tetragonal ScIrGe (P4/nmm) by r²SCAN → states at the Fermi level 0.30 per eV per atom